Relaxed structures from a DFT study of these cases:
- a layer of atomic H on the Cu(100) surface; 10.2 H atoms/nm²
- subsurface interstitial H under the Cu(100) surface
- inward diffusion of H at the Cu(100) surface
- outward diffusion of H at the Cu(100) surface
- the transition state for diffusion of H into the Cu(100) surface

They can include metastable forms, forms that only their symmetry keeps from distorting, and reference structures, such as a clean host or a free molecule. Many lattices were held, and may come from another functional. Learned potentials proposed many of the starting structures, and made any amorphous part.

A slab (63 Cu and 6 H atoms), relaxed in rev-vdW-DF2 with the first 18 atoms held:
69
Lattice="7.6515 0 0 0 7.6515 0 0 0 24.3" pbc="T T F"
Cu 1.275 1.275 5.5
Cu 3.826 1.275 5.5
Cu 6.376 1.275 5.5
Cu 1.275 3.826 5.5
Cu 3.826 3.826 5.5
Cu 6.376 3.826 5.5
Cu 1.275 6.376 5.5
Cu 3.826 6.376 5.5
Cu 6.376 6.376 5.5
Cu 0 0 7.303
Cu 2.55 0 7.303
Cu 5.101 0 7.303
Cu 0 2.55 7.303
Cu 2.55 2.55 7.303
Cu 5.101 2.55 7.303
Cu 0 5.101 7.303
Cu 2.55 5.101 7.303
Cu 5.101 5.101 7.303
Cu 1.28 1.276 9.113
Cu 3.821 1.276 9.114
Cu 6.376 1.276 9.117
Cu 1.276 3.826 9.118
Cu 3.83 3.826 9.114
Cu 6.371 3.826 9.114
Cu 1.271 6.376 9.113
Cu 3.826 6.376 9.118
Cu 6.38 6.376 9.113
Cu 0.004 0.005 10.923
Cu 5.102 0 10.919
Cu 5.097 2.546 10.924
Cu 0 2.55 10.92
Cu 2.554 2.555 10.924
Cu 2.55 5.102 10.92
Cu 5.106 5.106 10.924
Cu 7.647 5.097 10.924
Cu 2.546 7.647 10.923
Cu 1.278 1.291 12.724
Cu 3.824 1.26 12.722
Cu 6.376 1.276 12.739
Cu 1.276 3.826 12.739
Cu 3.827 3.842 12.723
Cu 6.374 3.809 12.724
Cu 1.274 6.361 12.724
Cu 3.826 6.376 12.738
Cu 6.377 6.392 12.723
Cu 0.031 0.005 14.519
Cu 5.102 0.001 14.535
Cu 5.071 2.546 14.52
Cu 0.001 2.55 14.536
Cu 2.579 2.554 14.52
Cu 2.55 5.101 14.536
Cu 5.129 5.106 14.518
Cu 7.621 5.098 14.519
Cu 2.524 7.647 14.519
Cu 6.375 1.276 16.338
Cu 1.278 3.826 16.338
Cu 3.827 6.376 16.338
Cu 1.295 1.291 16.383
Cu 3.801 1.259 16.384
Cu 3.85 3.844 16.382
Cu 6.357 3.81 16.383
Cu 1.254 6.361 16.383
Cu 6.397 6.395 16.382
H 5.106 0.001 16.871
H 0.006 2.551 16.869
H 2.551 5.098 16.87
H 2.548 1.255 17.454
H 5.103 3.813 17.453
H 7.65 6.362 17.451

A slab (63 Cu and 6 H atoms), relaxed in rev-vdW-DF2 with the first 18 atoms held:
69
Lattice="7.6515 0 0 0 7.6515 0 0 0 24.3" pbc="T T F"
Cu 1.275 1.275 5.5
Cu 3.826 1.275 5.5
Cu 6.376 1.275 5.5
Cu 1.275 3.826 5.5
Cu 3.826 3.826 5.5
Cu 6.376 3.826 5.5
Cu 1.275 6.376 5.5
Cu 3.826 6.376 5.5
Cu 6.376 6.376 5.5
Cu 0 0 7.303
Cu 2.55 0 7.303
Cu 5.101 0 7.303
Cu 0 2.55 7.303
Cu 2.55 2.55 7.303
Cu 5.101 2.55 7.303
Cu 0 5.101 7.303
Cu 2.55 5.101 7.303
Cu 5.101 5.101 7.303
Cu 1.276 1.28 9.116
Cu 3.83 1.279 9.113
Cu 6.372 1.279 9.112
Cu 1.276 3.826 9.112
Cu 3.822 3.825 9.118
Cu 6.379 3.825 9.118
Cu 1.276 6.374 9.113
Cu 3.825 6.374 9.114
Cu 6.377 6.374 9.113
Cu 2.553 0.003 10.916
Cu 7.648 0.003 10.916
Cu 0 2.55 10.924
Cu 2.551 2.55 10.924
Cu 5.102 2.558 10.925
Cu 0.004 5.101 10.923
Cu 2.547 5.101 10.923
Cu 5.102 5.098 10.921
Cu 5.102 7.651 10.916
Cu 1.276 1.276 12.735
Cu 3.827 1.292 12.719
Cu 6.376 1.292 12.72
Cu 1.277 3.811 12.726
Cu 3.825 3.828 12.745
Cu 6.378 3.827 12.746
Cu 1.276 6.392 12.717
Cu 3.826 6.363 12.717
Cu 6.377 6.363 12.717
Cu 2.581 0.006 14.493
Cu 5.102 0.001 14.474
Cu 7.621 0.005 14.494
Cu 0.032 5.105 14.519
Cu 2.523 5.105 14.519
Cu 5.103 5.102 14.536
Cu 0.004 2.548 14.557
Cu 2.55 2.549 14.556
Cu 5.102 2.555 14.557
Cu 1.28 1.23 16.337
Cu 1.276 6.407 16.339
Cu 3.821 6.388 16.339
Cu 6.38 6.387 16.341
Cu 3.846 1.262 16.387
Cu 6.363 1.261 16.389
Cu 1.277 3.82 16.427
Cu 3.803 3.852 16.374
Cu 6.399 3.852 16.373
H 5.106 5.127 16.855
H 2.628 7.637 16.914
H 7.572 7.631 16.914
H 5.103 1.406 17.441
H 7.628 3.802 17.449
H 2.575 3.828 17.452

A slab (63 Cu and 6 H atoms), relaxed in rev-vdW-DF2 with the first 18 atoms held:
69
Lattice="7.6515 0 0 0 7.6515 0 0 0 24.3" pbc="T T F"
Cu 1.275 1.275 5.5
Cu 3.826 1.275 5.5
Cu 6.376 1.275 5.5
Cu 1.275 3.826 5.5
Cu 3.826 3.826 5.5
Cu 6.376 3.826 5.5
Cu 1.275 6.376 5.5
Cu 3.826 6.376 5.5
Cu 6.376 6.376 5.5
Cu 0 0 7.303
Cu 2.55 0 7.303
Cu 5.101 0 7.303
Cu 0 2.55 7.303
Cu 2.55 2.55 7.303
Cu 5.101 2.55 7.303
Cu 0 5.101 7.303
Cu 2.55 5.101 7.303
Cu 5.101 5.101 7.303
Cu 1.279 1.275 9.11
Cu 3.821 1.276 9.11
Cu 6.376 1.275 9.113
Cu 1.276 3.826 9.113
Cu 3.83 3.825 9.11
Cu 6.372 3.826 9.11
Cu 1.271 6.377 9.11
Cu 3.826 6.376 9.113
Cu 6.38 6.376 9.11
Cu 0.004 0.005 10.917
Cu 5.102 0 10.912
Cu 0 2.55 10.913
Cu 5.097 2.545 10.915
Cu 2.554 2.555 10.916
Cu 2.55 5.101 10.912
Cu 5.105 5.106 10.915
Cu 7.647 5.097 10.917
Cu 2.546 7.646 10.916
Cu 1.278 1.29 12.712
Cu 3.823 1.261 12.711
Cu 6.376 1.275 12.727
Cu 1.276 3.825 12.727
Cu 3.828 3.842 12.711
Cu 6.373 3.808 12.712
Cu 1.273 6.361 12.712
Cu 3.826 6.376 12.726
Cu 6.378 6.39 12.712
Cu 0.029 0.004 14.504
Cu 5.101 0 14.516
Cu 0.001 2.549 14.516
Cu 5.072 2.545 14.504
Cu 2.579 2.554 14.504
Cu 2.55 5.101 14.516
Cu 5.129 5.105 14.504
Cu 7.622 5.096 14.504
Cu 2.523 7.647 14.504
Cu 6.375 1.274 16.32
Cu 1.278 3.825 16.32
Cu 3.825 6.376 16.321
Cu 1.294 1.291 16.363
Cu 3.802 1.259 16.362
Cu 3.849 3.845 16.362
Cu 6.358 3.806 16.362
Cu 1.254 6.359 16.362
Cu 6.394 6.391 16.361
H 0 2.546 16.857
H 2.554 5.099 16.858
H 5.1 7.648 16.855
H 2.548 1.267 17.431
H 5.104 3.82 17.43
H 7.649 6.366 17.428

A slab (63 Cu and 6 H atoms), relaxed in rev-vdW-DF2 with the first 18 atoms held:
69
Lattice="7.6515 0 0 0 7.6515 0 0 0 24.3" pbc="T T F"
Cu 1.275 1.275 5.5
Cu 3.826 1.275 5.5
Cu 6.376 1.275 5.5
Cu 1.275 3.826 5.5
Cu 3.826 3.826 5.5
Cu 6.376 3.826 5.5
Cu 1.275 6.376 5.5
Cu 3.826 6.376 5.5
Cu 6.376 6.376 5.5
Cu 0 0 7.303
Cu 2.55 0 7.303
Cu 5.101 0 7.303
Cu 0 2.55 7.303
Cu 2.55 2.55 7.303
Cu 5.101 2.55 7.303
Cu 0 5.101 7.303
Cu 2.55 5.101 7.303
Cu 5.101 5.101 7.303
Cu 1.275 1.276 9.112
Cu 3.826 1.276 9.113
Cu 6.376 1.276 9.116
Cu 1.274 3.825 9.119
Cu 3.826 3.825 9.119
Cu 6.375 3.826 9.112
Cu 1.274 6.377 9.118
Cu 3.826 6.377 9.119
Cu 6.375 6.377 9.112
Cu 2.549 0.004 10.921
Cu 2.55 2.549 10.921
Cu 0.001 2.552 10.924
Cu 5.099 2.552 10.924
Cu 2.549 5.102 10.923
Cu 5.103 5.102 10.921
Cu 7.648 5.102 10.921
Cu 0.001 7.65 10.923
Cu 5.1 7.65 10.924
Cu 1.268 1.277 12.73
Cu 3.834 1.277 12.729
Cu 6.376 1.276 12.729
Cu 1.281 3.835 12.732
Cu 3.817 3.835 12.73
Cu 6.374 3.818 12.73
Cu 1.281 6.37 12.732
Cu 3.817 6.37 12.731
Cu 6.375 6.384 12.73
Cu 2.55 0.026 14.52
Cu 5.105 0.005 14.514
Cu 7.647 0.005 14.516
Cu 2.55 2.529 14.519
Cu 5.104 2.547 14.514
Cu 7.646 2.547 14.515
Cu 5.123 5.102 14.519
Cu 7.626 5.102 14.52
Cu 2.549 5.103 14.577
Cu 1.277 3.827 16.303
Cu 3.825 3.827 16.304
Cu 1.278 6.374 16.303
Cu 3.826 6.375 16.303
Cu 1.281 1.276 16.448
Cu 3.823 1.277 16.45
Cu 6.377 1.274 16.425
Cu 6.375 3.828 16.449
Cu 6.376 6.371 16.45
H 0.064 2.616 16.882
H 5.033 2.617 16.885
H 0.065 7.584 16.883
H 5.033 7.584 16.886
H 2.551 1.278 17.499
H 6.378 5.099 17.5

A slab (63 Cu and 6 H atoms), relaxed in rev-vdW-DF2 with the first 18 atoms held:
69
Lattice="7.6515 0 0 0 7.6515 0 0 0 24.3" pbc="T T F"
Cu 1.275 1.275 5.5
Cu 3.826 1.275 5.5
Cu 6.376 1.275 5.5
Cu 1.275 3.826 5.5
Cu 3.826 3.826 5.5
Cu 6.376 3.826 5.5
Cu 1.275 6.376 5.5
Cu 3.826 6.376 5.5
Cu 6.376 6.376 5.5
Cu 0 0 7.303
Cu 2.55 0 7.303
Cu 5.101 0 7.303
Cu 0 2.55 7.303
Cu 2.55 2.55 7.303
Cu 5.101 2.55 7.303
Cu 0 5.101 7.303
Cu 2.55 5.101 7.303
Cu 5.101 5.101 7.303
Cu 1.278 1.276 9.109
Cu 3.824 1.276 9.112
Cu 6.375 1.275 9.112
Cu 1.275 3.828 9.113
Cu 3.828 3.826 9.11
Cu 6.373 3.824 9.107
Cu 1.272 6.375 9.111
Cu 3.824 6.375 9.113
Cu 6.38 6.378 9.106
Cu 0.006 0.001 10.912
Cu 0.001 2.555 10.909
Cu 2.55 2.557 10.918
Cu 5.097 2.552 10.918
Cu 2.545 5.101 10.911
Cu 5.108 5.104 10.908
Cu 7.644 5.099 10.923
Cu 2.545 7.648 10.917
Cu 5.101 7.646 10.914
Cu 1.275 1.293 12.717
Cu 3.819 1.261 12.69
Cu 6.383 1.277 12.698
Cu 1.274 3.833 12.734
Cu 6.371 3.818 12.725
Cu 3.822 3.854 12.711
Cu 1.275 6.362 12.718
Cu 3.818 6.362 12.721
Cu 6.378 6.383 12.722
Cu 0.019 0.025 14.506
Cu 7.635 2.541 14.523
Cu 2.549 2.594 14.531
Cu 5.103 2.566 14.505
Cu 5.12 5.108 14.531
Cu 7.621 5.101 14.527
Cu 2.497 7.62 14.535
Cu 5.146 7.631 14.519
H 3.816 1.243 14.606
Cu 2.546 5.104 14.585
Cu 1.251 3.824 16.32
Cu 1.246 6.363 16.345
Cu 3.832 6.392 16.325
Cu 1.289 1.296 16.409
Cu 6.39 1.282 16.378
Cu 6.348 3.813 16.394
Cu 3.84 3.872 16.361
Cu 6.398 6.406 16.391
Cu 3.815 1.28 16.479
H 5.129 0.091 16.918
H 7.619 2.559 16.908
H 5.076 3.95 17.44
H 0.017 6.354 17.44
H 2.539 1.385 17.494

A slab (63 Cu and 6 H atoms), relaxed in rev-vdW-DF2 with the first 18 atoms held:
69
Lattice="7.6515 0 0 0 7.6515 0 0 0 24.3" pbc="T T F"
Cu 1.275 1.275 5.5
Cu 3.826 1.275 5.5
Cu 6.376 1.275 5.5
Cu 1.275 3.826 5.5
Cu 3.826 3.826 5.5
Cu 6.376 3.826 5.5
Cu 1.275 6.376 5.5
Cu 3.826 6.376 5.5
Cu 6.376 6.376 5.5
Cu 0 0 7.303
Cu 2.55 0 7.303
Cu 5.101 0 7.303
Cu 0 2.55 7.303
Cu 2.55 2.55 7.303
Cu 5.101 2.55 7.303
Cu 0 5.101 7.303
Cu 2.55 5.101 7.303
Cu 5.101 5.101 7.303
Cu 1.277 1.276 9.111
Cu 3.822 1.276 9.111
Cu 6.378 1.273 9.115
Cu 1.276 3.827 9.117
Cu 3.829 3.826 9.112
Cu 6.373 3.826 9.108
Cu 1.271 6.374 9.11
Cu 3.825 6.374 9.113
Cu 6.381 6.38 9.111
Cu 0.013 0.001 10.922
Cu 5.095 2.549 10.914
Cu 0.002 2.555 10.916
Cu 2.553 2.554 10.918
Cu 2.549 5.104 10.918
Cu 5.106 5.105 10.915
Cu 7.646 5.099 10.918
Cu 2.547 7.646 10.92
Cu 5.095 7.647 10.915
Cu 1.281 1.292 12.719
Cu 3.822 1.26 12.719
Cu 6.375 1.277 12.699
Cu 1.278 3.836 12.737
Cu 3.825 3.847 12.715
Cu 6.371 3.815 12.722
Cu 1.279 6.357 12.729
Cu 3.822 6.366 12.74
Cu 6.378 6.388 12.715
Cu 0.018 0.025 14.497
Cu 5.119 0.008 14.503
Cu 2.577 2.518 14.5
Cu 5.084 2.534 14.503
Cu 7.63 2.544 14.513
Cu 5.135 5.105 14.527
Cu 7.612 5.109 14.516
Cu 2.527 7.647 14.531
Cu 2.557 5.128 14.596
H 2.553 3.763 15.707
Cu 6.365 1.247 16.331
Cu 1.254 6.424 16.338
Cu 3.877 6.413 16.309
Cu 3.817 1.249 16.395
Cu 1.266 1.312 16.393
Cu 6.344 3.774 16.411
Cu 1.084 3.884 16.421
Cu 6.417 6.378 16.4
Cu 3.965 3.851 16.46
H 5.156 7.638 16.924
H 7.645 2.621 17
H 2.54 1.242 17.439
H 0.054 6.275 17.444
H 5.141 3.835 17.56

A slab (63 Cu and 6 H atoms), relaxed in rev-vdW-DF2 with the first 18 atoms held:
69
Lattice="7.6515 0 0 0 7.6515 0 0 0 24.3" pbc="T T F"
Cu 1.275 1.275 5.5
Cu 3.826 1.275 5.5
Cu 6.376 1.275 5.5
Cu 1.275 3.826 5.5
Cu 3.826 3.826 5.5
Cu 6.376 3.826 5.5
Cu 1.275 6.376 5.5
Cu 3.826 6.376 5.5
Cu 6.376 6.376 5.5
Cu 0 0 7.303
Cu 2.55 0 7.303
Cu 5.101 0 7.303
Cu 0 2.55 7.303
Cu 2.55 2.55 7.303
Cu 5.101 2.55 7.303
Cu 0 5.101 7.303
Cu 2.55 5.101 7.303
Cu 5.101 5.101 7.303
Cu 1.28 1.279 9.107
Cu 3.824 1.279 9.111
Cu 6.375 1.28 9.111
Cu 1.274 3.827 9.115
Cu 3.828 3.825 9.112
Cu 6.375 3.824 9.112
Cu 1.275 6.375 9.111
Cu 3.824 6.376 9.111
Cu 6.377 6.375 9.108
Cu 0.009 0.002 10.903
Cu 2.549 0 10.922
Cu 0.005 2.551 10.917
Cu 2.549 2.556 10.914
Cu 5.095 2.554 10.923
Cu 2.551 5.105 10.912
Cu 5.1 5.107 10.919
Cu 7.648 5.104 10.919
Cu 5.097 7.648 10.905
Cu 1.283 1.29 12.721
Cu 3.821 1.282 12.709
Cu 6.375 1.267 12.695
Cu 1.284 3.841 12.732
Cu 3.81 3.844 12.734
Cu 6.374 3.822 12.695
Cu 1.279 6.361 12.718
Cu 3.818 6.372 12.731
Cu 6.378 6.394 12.711
Cu 0.02 0.015 14.479
Cu 2.544 0.013 14.509
Cu 5.102 0.028 14.499
Cu 0.02 2.508 14.515
Cu 5.069 2.51 14.526
Cu 2.561 2.555 14.549
Cu 5.098 5.15 14.537
H 6.361 3.785 14.59
Cu 2.544 5.108 14.599
Cu 7.641 5.135 14.552
Cu 1.248 3.836 16.336
Cu 1.264 6.381 16.328
Cu 3.837 6.413 16.326
Cu 1.285 1.273 16.449
Cu 3.818 1.279 16.399
Cu 6.398 1.264 16.425
Cu 3.834 3.857 16.36
Cu 6.393 6.441 16.374
Cu 6.355 3.843 16.484
H 5.062 0.044 16.938
H 7.63 2.664 16.92
H 0.103 7.602 16.959
H 2.572 1.427 17.467
H 5.049 3.926 17.472

A slab (63 Cu and 6 H atoms), relaxed in rev-vdW-DF2 with the first 18 atoms held:
69
Lattice="7.6515 0 0 0 7.6515 0 0 0 24.3" pbc="T T F"
Cu 1.275 1.275 5.5
Cu 3.826 1.275 5.5
Cu 6.376 1.275 5.5
Cu 1.275 3.826 5.5
Cu 3.826 3.826 5.5
Cu 6.376 3.826 5.5
Cu 1.275 6.376 5.5
Cu 3.826 6.376 5.5
Cu 6.376 6.376 5.5
Cu 0 0 7.303
Cu 2.55 0 7.303
Cu 5.101 0 7.303
Cu 0 2.55 7.303
Cu 2.55 2.55 7.303
Cu 5.101 2.55 7.303
Cu 0 5.101 7.303
Cu 2.55 5.101 7.303
Cu 5.101 5.101 7.303
Cu 1.273 1.28 9.109
Cu 3.827 1.276 9.112
Cu 6.379 1.272 9.113
Cu 1.274 3.825 9.112
Cu 3.827 3.831 9.109
Cu 6.375 3.826 9.115
Cu 1.279 6.372 9.113
Cu 3.818 6.372 9.113
Cu 6.377 6.379 9.107
Cu 2.546 0.009 10.915
Cu 5.099 2.55 10.912
Cu 2.554 2.553 10.917
Cu 7.65 2.552 10.918
Cu 2.547 5.091 10.923
Cu 5.102 5.108 10.914
Cu 7.646 5.102 10.916
Cu 0.008 7.65 10.913
Cu 5.096 7.645 10.912
Cu 1.283 1.29 12.719
Cu 3.831 1.28 12.73
Cu 6.37 1.271 12.691
Cu 1.259 3.825 12.727
Cu 3.844 3.826 12.721
Cu 6.364 3.831 12.735
Cu 1.275 6.363 12.717
Cu 3.806 6.374 12.706
Cu 6.382 6.378 12.723
Cu 0.022 0.015 14.497
Cu 2.53 0.002 14.489
Cu 0.022 2.533 14.507
Cu 5.085 2.534 14.545
Cu 2.557 2.577 14.537
Cu 2.539 5.067 14.524
Cu 5.088 5.142 14.521
Cu 7.633 5.108 14.538
Cu 5.106 7.638 14.503
H 6.435 2.611 15.69
Cu 3.806 1.238 16.301
Cu 1.304 6.368 16.33
Cu 3.801 6.383 16.302
Cu 6.371 1.176 16.439
Cu 1.312 1.273 16.396
Cu 1.246 3.827 16.395
Cu 3.796 3.856 16.358
Cu 6.402 6.439 16.381
Cu 6.269 4.026 16.557
H 0.015 5.107 16.925
H 2.516 7.548 16.946
H 1.292 2.551 17.439
H 4.941 4.037 17.536
H 6.365 7.64 17.531

A slab (63 Cu and 6 H atoms), relaxed in rev-vdW-DF2 with the first 18 atoms held:
69
Lattice="7.6515 0 0 0 7.6515 0 0 0 24.3" pbc="T T F"
Cu 1.275 1.275 5.5
Cu 3.826 1.275 5.5
Cu 6.376 1.275 5.5
Cu 1.275 3.826 5.5
Cu 3.826 3.826 5.5
Cu 6.376 3.826 5.5
Cu 1.275 6.376 5.5
Cu 3.826 6.376 5.5
Cu 6.376 6.376 5.5
Cu 0 0 7.303
Cu 2.55 0 7.303
Cu 5.101 0 7.303
Cu 0 2.55 7.303
Cu 2.55 2.55 7.303
Cu 5.101 2.55 7.303
Cu 0 5.101 7.303
Cu 2.55 5.101 7.303
Cu 5.101 5.101 7.303
Cu 1.277 1.277 9.109
Cu 3.825 1.275 9.11
Cu 6.376 1.275 9.121
Cu 1.275 3.824 9.121
Cu 3.832 3.826 9.118
Cu 6.372 3.821 9.109
Cu 1.27 6.377 9.117
Cu 3.827 6.378 9.121
Cu 6.38 6.379 9.108
Cu 0.007 0.003 10.93
Cu 2.547 0.006 10.922
Cu 5.104 0.002 10.924
Cu 2.554 2.545 10.921
Cu 5.095 2.547 10.93
Cu 7.65 2.548 10.924
Cu 2.55 5.102 10.895
Cu 5.115 5.107 10.919
Cu 7.637 5.095 10.92
Cu 1.283 1.285 12.748
Cu 3.816 1.267 12.748
Cu 6.375 1.276 12.734
Cu 3.855 3.815 12.738
Cu 6.37 3.817 12.747
Cu 1.248 6.385 12.739
Cu 6.381 6.385 12.747
Cu 1.243 3.793 12.752
Cu 3.86 6.407 12.751
H 2.551 5.1 12.865
Cu 0.02 0.018 14.536
Cu 5.116 0.012 14.548
Cu 5.081 2.536 14.537
Cu 7.635 2.541 14.549
Cu 2.526 0.003 14.566
Cu 2.576 2.546 14.567
Cu 5.137 5.106 14.565
Cu 7.614 5.098 14.565
Cu 2.55 5.101 14.656
Cu 1.254 3.812 16.343
Cu 3.849 6.389 16.344
Cu 1.285 1.289 16.428
Cu 3.812 1.261 16.43
Cu 6.374 1.279 16.367
Cu 3.848 3.839 16.376
Cu 6.352 3.805 16.433
Cu 1.253 6.365 16.376
Cu 6.401 6.404 16.432
H 5.115 0.008 16.925
H 7.636 2.542 16.923
H 2.547 1.266 17.482
H 5.071 3.89 17.47
H 0.03 6.304 17.468

A slab (63 Cu and 6 H atoms), relaxed in rev-vdW-DF2 with the first 18 atoms held:
69
Lattice="7.6515 0 0 0 7.6515 0 0 0 24.3" pbc="T T F"
Cu 1.275 1.275 5.5
Cu 3.826 1.275 5.5
Cu 6.376 1.275 5.5
Cu 1.275 3.826 5.5
Cu 3.826 3.826 5.5
Cu 6.376 3.826 5.5
Cu 1.275 6.376 5.5
Cu 3.826 6.376 5.5
Cu 6.376 6.376 5.5
Cu 0 0 7.303
Cu 2.55 0 7.303
Cu 5.101 0 7.303
Cu 0 2.55 7.303
Cu 2.55 2.55 7.303
Cu 5.101 2.55 7.303
Cu 0 5.101 7.303
Cu 2.55 5.101 7.303
Cu 5.101 5.101 7.303
Cu 1.279 1.276 9.111
Cu 3.821 1.276 9.111
Cu 6.378 1.276 9.113
Cu 1.274 3.825 9.115
Cu 3.829 3.826 9.113
Cu 6.373 3.827 9.11
Cu 1.274 6.378 9.115
Cu 3.83 6.377 9.113
Cu 6.372 6.377 9.11
Cu 5.099 0.001 10.921
Cu 7.647 0.002 10.916
Cu 2.557 2.554 10.917
Cu 5.099 2.552 10.92
Cu 7.647 2.551 10.915
Cu 2.557 5.103 10.911
Cu 5.1 5.103 10.927
Cu 7.64 5.103 10.913
Cu 2.557 7.65 10.919
Cu 1.283 1.278 12.727
Cu 3.822 1.279 12.725
Cu 6.375 1.279 12.723
Cu 1.278 3.781 12.698
Cu 6.367 3.821 12.736
Cu 1.278 6.428 12.7
Cu 6.366 6.386 12.737
Cu 3.83 3.837 12.752
Cu 3.829 6.37 12.752
H 1.275 5.103 13.73
Cu 0.003 0.034 14.521
Cu 5.102 0.027 14.517
Cu 0.004 2.529 14.518
Cu 5.102 2.531 14.517
Cu 2.563 0.028 14.557
Cu 2.562 2.528 14.556
Cu 5.116 5.104 14.58
Cu 7.536 5.108 14.645
Cu 2.621 5.102 14.699
Cu 1.256 3.819 16.364
Cu 3.856 3.803 16.37
Cu 6.369 3.793 16.421
Cu 1.255 6.382 16.365
Cu 3.855 6.391 16.371
Cu 6.369 6.431 16.423
Cu 1.292 1.276 16.479
Cu 3.858 1.272 16.498
Cu 6.404 1.289 16.464
H 0.064 2.627 16.97
H 5.044 2.659 17.016
H 5.035 7.521 17.026
H 0.069 7.579 16.968
H 2.567 1.276 17.526

A slab (63 Cu and 6 H atoms), relaxed in rev-vdW-DF2 with the first 18 atoms held:
69
Lattice="7.6515 0 0 0 7.6515 0 0 0 24.3" pbc="T T F"
Cu 1.275 1.275 5.5
Cu 3.826 1.275 5.5
Cu 6.376 1.275 5.5
Cu 1.275 3.826 5.5
Cu 3.826 3.826 5.5
Cu 6.376 3.826 5.5
Cu 1.275 6.376 5.5
Cu 3.826 6.376 5.5
Cu 6.376 6.376 5.5
Cu 0 0 7.303
Cu 2.55 0 7.303
Cu 5.101 0 7.303
Cu 0 2.55 7.303
Cu 2.55 2.55 7.303
Cu 5.101 2.55 7.303
Cu 0 5.101 7.303
Cu 2.55 5.101 7.303
Cu 5.101 5.101 7.303
Cu 1.278 1.278 9.113
Cu 3.823 1.28 9.108
Cu 6.376 1.279 9.116
Cu 1.278 3.826 9.112
Cu 3.827 3.826 9.118
Cu 6.369 3.823 9.106
Cu 1.277 6.375 9.114
Cu 3.824 6.373 9.111
Cu 6.375 6.378 9.111
Cu 0.005 0.001 10.887
Cu 2.56 0.002 10.916
Cu 5.089 0.002 10.915
Cu 5.095 2.55 10.925
Cu 0 2.563 10.917
Cu 2.55 2.552 10.922
Cu 2.55 5.103 10.92
Cu 5.103 5.105 10.919
Cu 7.643 5.091 10.91
Cu 1.31 1.322 12.744
Cu 6.348 1.302 12.728
Cu 3.816 3.835 12.717
Cu 6.368 3.819 12.741
Cu 1.306 6.331 12.733
Cu 3.821 6.38 12.744
Cu 6.346 6.363 12.735
H 0.049 -0.001 12.765
Cu 3.819 1.273 12.756
Cu 1.272 3.833 12.751
Cu 5.097 0.016 14.543
Cu 5.085 2.552 14.544
Cu 7.633 2.56 14.545
Cu 5.104 5.096 14.53
Cu 7.613 5.091 14.525
Cu 0.034 0.017 14.572
Cu 2.558 2.573 14.568
Cu 2.563 5.092 14.585
Cu 2.543 7.648 14.563
Cu 1.263 6.358 16.328
Cu 3.837 6.376 16.343
Cu 1.283 1.284 16.41
Cu 3.812 1.269 16.418
Cu 6.386 1.264 16.36
Cu 3.835 3.846 16.363
Cu 1.233 3.852 16.368
Cu 6.391 6.398 16.36
Cu 6.348 3.832 16.49
H 5.175 0.014 16.919
H 7.613 2.485 16.9
H 7.624 5.176 16.937
H 2.544 1.255 17.471
H 5.026 3.801 17.489

A slab (63 Cu and 6 H atoms), relaxed in rev-vdW-DF2 with the first 18 atoms held:
69
Lattice="7.6515 0 0 0 7.6515 0 0 0 24.3" pbc="T T F"
Cu 1.275 1.275 5.5
Cu 3.826 1.275 5.5
Cu 6.376 1.275 5.5
Cu 1.275 3.826 5.5
Cu 3.826 3.826 5.5
Cu 6.376 3.826 5.5
Cu 1.275 6.376 5.5
Cu 3.826 6.376 5.5
Cu 6.376 6.376 5.5
Cu 0 0 7.303
Cu 2.55 0 7.303
Cu 5.101 0 7.303
Cu 0 2.55 7.303
Cu 2.55 2.55 7.303
Cu 5.101 2.55 7.303
Cu 0 5.101 7.303
Cu 2.55 5.101 7.303
Cu 5.101 5.101 7.303
Cu 1.275 1.277 9.117
Cu 3.825 1.276 9.118
Cu 6.375 1.276 9.114
Cu 1.276 3.83 9.12
Cu 3.83 3.829 9.115
Cu 6.37 3.822 9.111
Cu 1.271 6.373 9.114
Cu 3.825 6.372 9.119
Cu 6.38 6.379 9.111
Cu 2.553 2.562 10.921
Cu 5.099 2.555 10.926
Cu 7.648 2.561 10.921
Cu 2.549 5.102 10.933
Cu 5.109 5.106 10.926
Cu 7.642 5.098 10.927
Cu 0 7.647 10.925
Cu 2.545 7.641 10.92
Cu 5.103 7.641 10.92
Cu 1.214 1.298 12.703
Cu 3.882 1.255 12.702
Cu 6.374 1.275 12.737
Cu 3.83 3.852 12.738
Cu 1.27 6.354 12.74
Cu 1.274 3.844 12.758
Cu 6.373 3.818 12.751
Cu 3.826 6.362 12.758
Cu 6.375 6.383 12.751
H 2.549 1.278 13.704
Cu 0.01 0.006 14.547
Cu 5.088 2.546 14.548
Cu 5.121 -0.001 14.565
Cu 2.586 2.646 14.632
Cu 7.628 2.552 14.565
Cu 2.55 5.104 14.629
Cu 5.127 5.106 14.564
Cu 7.622 5.098 14.564
Cu 2.513 7.561 14.632
Cu 6.373 1.275 16.388
Cu 1.241 3.826 16.374
Cu 6.346 3.809 16.447
Cu 3.856 3.851 16.408
Cu 1.244 6.357 16.407
Cu 3.859 6.381 16.377
Cu 6.404 6.391 16.447
Cu 1.273 1.287 16.454
Cu 3.822 1.268 16.454
H 5.146 0.017 16.953
H 7.601 2.523 16.953
H 2.547 1.27 17.498
H 5.076 3.979 17.498
H 0.024 6.22 17.497
